Simulation summary

At the r2SCAN+rVV10 level, P3221 SiO2(10-10) on R-3m GeSb2Te4(0001) shows a closest atomic contact across the interface of 1.97 Å.
According to r2SCAN with HSE06 band edges, the CdSe(000-1)/Cu interface (remark: this method failed a lab check: a barrier's change between two contacts on one III–V crystal; this method failed a lab check: a barrier's change between two nitrides or other such compounds on Si or Ge) has a Φ_Bn of -0.148 eV and a Φ_Bp of 1.56 eV. Measurements on Cu on CdSe find a Schottky barrier for electrons of 0.33 eV (300 K, n-type).